brownmillerite Sr2In2O5 was studied in mBJ, where its theoretical E_g^dir equals 2.707 eV. AlAsO4 (aluminum orthoarsenate) (#63) was studied in SevenNet-l3i5 (machine-learned potential) (remark: without LO-TO splitting), where its highest phonon wavenumber at q = 0 (without LO–TO splitting) equals 891 cm-1. Within r2SCAN, ZrNi4Sn (#216) is found to have an electron-phonon resistivity at 300 K of 69.7 uOhm cm. Within LDA, PbSnSeS (#12) is found to have a highest Γ-point phonon frequency of the simulation cell of 202.7 cm-1. Within BEEF-vdW, Zn3In2O6 (#160) is found to have a V/N of 13.5 Å3/atom. SbGaO2S (P4mm) was studied in HSE06, where its E_form equals -1.18 eV per atom. Within r²SCAN-L, ZnVF6 (R-3m) is found to have a maximum local spin moment of 0.930 Bohr magnetons. Within BEEF-vdW, Sc2GaAlN4 (#123) (under an applied pressure of 1.5 GPa) is found to have a V/N of 10.5 Å3/atom. Sn2HfSiO8 (#12) was studied in PBEsol, where its static relative permittivity equals 25.1. Within r2SCAN, Cu4Zn2Si2Se5S3 (#1) ([001]–[100] shear strain: +4.5%) is found to have an average nearest-neighbor distance of 2.251 Å, a shortest center-to-vertex distance in the Cu coordination polyhedron of 2.255 Å and a maximum first-shell Cu–neighbour separation r_max of 2.446 Å. CaSr3S4 (P4/mmm) (+1.5% biaxial strain in the (100) plane) was studied in r²SCAN+D3(BJ)-ATM (remark: without LO-TO splitting), where its highest phonon wavenumber at q = 0 (without LO–TO splitting) equals 274 cm-1. Within r²SCAN+SOC, Si3N (#182) is found to have a N(E) within ~0.2 eV of E_F of 0.411 states/eV per atom. Within MS1, zinc-blende magnesium selenide (biaxially strained by -2.25% in the (110) plane, cell otherwise fixed) is found to have a ΔE vs. the undeformed cell of 10.06 meV atom⁻¹ and an average of the two in-plane principal stresses (tension taken as positive) of -2.762 GPa. WMoC2 (#25) was studied in r2SCAN (remark: without LO-TO splitting), where its highest phonon wavenumber at q = 0 (without LO–TO splitting) equals 689 cm-1. LaYCu2Se4 (P-3m1) was studied in r2SCAN, where its ρ equals 4.455 g/cm^3, its average nearest-neighbor distance equals 2.413 Å, its unit-cell parameter a equals 4.397 Å, its cell parameter along the c axis equals 14.93 Å and its mean distance between the Se site and its first-shell neighbors equals 2.236 Å. Within PBEsol+D3(BJ), CuAlTe2 (copper aluminium ditelluride) (#6) is found to have a hole effective mass m_h* harmonically averaged over directions of 0.307 mₑ.